Zn₅Cd₃S₂Se₄Te₂ (Cm)
functional: BLYP
remark: doubtful: it includes the strain energy of another functional's geometry
Cd₄SSe₂Te–Zn₄SSe₂Te mixing energy (Amm2 endmembers as reference): 17.97 meV per atom

Zn₃CdSSe₂Te (Ima2)
functional: vdW-DF3-opt1
remark: doubtful: it includes the strain energy of another functional's geometry
Cd₄SSe₂Te–Zn₄SSe₂Te mixing energy (Amm2 endmembers as reference): 12.39 meV per atom

Zn₂Cd₂SSe₂Te (Amm2)
functional: HSE
remark: doubtful: it includes the strain energy of another functional's geometry
Cd₄SSe₂Te–Zn₄SSe₂Te mixing energy (Amm2 endmembers as reference): 14.78 meV per atom